BaYNiTe<sub>3</sub> [C2/m] by r2SCAN+rVV10 => mean Bader basin volume (Ba) 27.9 Å³, mean Bader basin volume (Y) 15.9 Å³, mean Bader basin volume (Ni) 16.3 Å³, mean Bader basin volume (Te) 40.9 Å³
KCuZrCl6 [P-31c] by DFT-HSE06 => computed band gap 2.64 eV
Ac<sub>2</sub>TiP<sub>2</sub>N<sub>6</sub> [R-3m] by DFT-r2SCAN => hole mass (in the ab plane) 1.1 m_e, hole mass (along c) 0.39 m_e
Pd3S2 [R32] by DFT-r2SCAN => formation energy -0.28 eV per atom
LiV<sub>6</sub>O<sub>13</sub> [C2/m] by r2SCAN+U => net magnetic moment 0.25 μB per atom
Sr<sub>2</sub>Sc<sub>2</sub>Bi<sub>2</sub>P [I4/mmm] by r2SCAN+rVV10 => nearest neighbours (Sc–P) 2.48 Å, nearest neighbours (Sr–P) 2.94 Å, nearest neighbours (Sc–Bi) 3.27 Å
K<sub>3</sub>Ho<sub>3</sub>ZrS<sub>8</sub> [R-3m] by r2SCAN+rVV10 => nearest neighbours (Zr–S) 2.60 Å, nearest neighbours (Ho–S) 2.71 Å, nearest neighbours (K–S) 3.15 Å
Rb<sub>2</sub>ZnPt<sub>2</sub>O<sub>6</sub> [C2/m] by DFT-r2SCAN => hole mass (along a) 3.7 m_e, hole mass (along b) 5.8 m_e, hole mass (normal to the ab plane) 20 m_e
Ta<sub>2</sub>Nb<sub>6</sub>W [P-1] by DFT-r2SCAN => colour CIELAB (L*) 78, colour CIELAB (a*) 1, colour CIELAB (b*) -1, colour CIELAB (C*) 2
Pr<sub>2</sub>WC<sub>2</sub> [P4<sub>2</sub>/mnm] by DFT-r2SCAN => shear modulus 70.6 GPa, Young's modulus 180 GPa, Poisson ratio 0.27, density 9.06 g/cm³, hydrostatic bulk modulus 132 GPa, universal anisotropy index 0.14
CrSiF<sub>6</sub>·4H<sub>2</sub>O [P2<sub>1</sub>/c] by r2SCAN+U+rVV10 shifted to the HSE06 gap => refractive index at 589 nm (at 30° from a) 1.41, refractive index at 589 nm (along b) 1.44, refractive index at 589 nm (at 15° from c) 1.45
Zr<sub>4</sub>AsSe<sub>5</sub> [C2/m] by DFT-r2SCAN => elastic constant (C44) 50.7 GPa, elastic constant (C55) 28.4 GPa, elastic constant (C66) 37.5 GPa, elastic constant (C15) 3.6 GPa, elastic constant (C25) -10.6 GPa, elastic constant (C35) -10.3 GPa